Compound & Space group & Method & R at λ = 450 nm [%] & R at λ = 550 nm [%] & R at λ = 633 nm [%] & R at λ = 650 nm [%] \\
\hline
Pd5Pt4Ag & P4/mmm & r²SCAN & 66 & 72 & 76 & 77 \\
Ti4NbSiSb2 & I4/mcm & r²SCAN & 47 & 46 & 51 & 53 \\